Simulation summary

formula & space group & system & method & remark & computed energy gap [eV] & expt. \\
\hline
orthorhombic TlI$_{3}$ & Pnma, No. 62 & - & SOGGA & - & 1.77 & - \\
Ta3NbGa2 & Amm2 & - & PBEsol & - & 0.00 & - \\
θ-Al$_{2}$O$_{3}$(100) slab & - & slab thickness = 22.9 Å & LDA & - & 4.36 & bulk Al2O3 (θ, C2/m): band gap = 7.4 eV \\
trigonal InZn$_{6}$SrBa & P3m1, No. 156 & - & PBEsol & - & 0.00 & - \\
tetragonal Co$_{4}$Ir$_{5}$(100) slab & I4/mmm, No. 139 & slab thickness = 7.8 Å & HSE06 & not the ground state & 0.00 & - \\
cubic ZnMoZrHf(110) slab & F-43m, No. 216 & slab thickness = 7.0 Å & HSE06 & - & 0.00 & - \\
Sr2Ag & I4/mcm & (101) surface, 13.2 Å film & PBEsol & - & 0.00 & - \\
orthorhombic ZnZr$_{3}$O(110) slab & Cmcm, No. 63 & slab thickness = 9.7 Å & HSE03 & - & 0.00 & - \\
orthorhombic CuAg$_{4}$ & Cmcm, No. 63 & - & HSEsol & - & 0.00 & - \\
orthorhombic Au$_{2}$RbPSe$_{4}$(010) slab & I222, No. 23 & slab thickness = 8.0 Å & HSE06 & - & 2.94 & - \\
tetragonal VZrSb & I4/mmm, No. 139 & - & HSE06 & - & 0.00 & - \\
tetragonal IrCs$_{2}$FCl$_{5}$(100) slab & I4mm, No. 107 & slab thickness = 10.7 Å & HSE06 & - & 1.08 & - \\
MgSc2SnO6 & - & (10-10) film, about 9 Å thick (on the ordered crystal's own axes), with In for the outermost Sc & HISS & - & 2.70 & - \\
SnAuNiSb & - & (11-20)-cut slab, about 10 Å thick, orientation given in the ordered crystal's axes, with lead in place of the outermost tin & SG4 & - & 0.00 & - \\
tetragonal Cu$_{2}$Rh$_{5}$Mn(100) slab & I4/mmm, No. 139 & slab thickness = 3.8 Å & PBEsol+DMFT & - & 0.00 & - \\
Mg4Sn3 & Immm & (110) surface, 7.9 Å film & r2SCAN+D3(BJ) & - & 0.00 & - \\
tetragonal SiSe$_{2}$ & P-4m2, No. 115 & ultrathin sheet, 2L & rSCAN & - & 1.42 & bulk SiSe2 (phase not stated): band gap = 2.4 eV \\
AuPdYMg & - & (110)-cut slab, ~12 Å thick, outermost Au replaced by Cu & PBEsol & - & 0.00 & - \\
Au3InSbBi & P21/m & (010) surface, 4.1 Å film & AM05 & - & 0.00 & - \\
Pt8Al & I4/mmm & (100) surface, 16.5 Å film & PBEsol & - & 0.00 & - \\
cubic BaF$_{2}$(110) slab & Fm-3m, No. 225 & slab thickness = 8.7 Å & LDA (VWN) & - & 5.83 & bulk BaF2 (Fm-3m): band gap = 10.59 eV \\
tetragonal CsO$_{4}$Br & I4$_{1}$/amd, No. 141 & - & HSE06 & - & 5.68 & - \\
hexagonal CuAuBa$_{2}$As$_{2}$(11-20) slab & P-6m2, No. 187 & slab thickness = 11.0 Å & PBEsol & doubtful: the gap is so narrow that the bands may be crossed or inverted & 0.13 & - \\
Al2VO5 & Cmcm & (001) surface, 9.6 Å film & PBEsol & - & 0.43 & - \\
RhPt4 & R-3m & (10-11) surface, 7.1 Å film & HSE06 & - & 0.00 & - \\
tetragonal Hg$_{2}$CuBS$_{4}$(100) slab & I-4, No. 82 & slab thickness = 10.9 Å & HSE12+SOC & - & 1.59 & - \\
Cd2OS & Cm & - & LDA & - & 0.00 & - \\
monoclinic Zr$_{2}$HfSe$_{3}$Te$_{2}$S & Cm, No. 8 & - & r2SCAN+D3(BJ) & doubtful: the gap is so narrow that the bands may be crossed or inverted & 0.05 & - \\
hexagonal Sn$_{2}$FeY$_{6}$(10-10) slab & P-62m, No. 189 & slab thickness = 20.9 Å & vdW-DF2 & - & 0.00 & - \\
Al$_{2}$RhNb & - & (110)-cut slab, about 8 Å thick, orientation given in the ordered crystal's axes, with cobalt in place of the outermost aluminum & HSE06 & - & 0.00 & - \\
tetragonal Ag$_{3}$PdSc$_{4}$(110) slab & P4/mmm, No. 123 & slab thickness = 7.1 Å & HSE03 & - & 0.00 & - \\
NiK$_{2}$O$_{2}$ & - & (110)-cut slab, ~11 Å thick, outermost Ni replaced by Co & N12-SX & - & 3.34 & - \\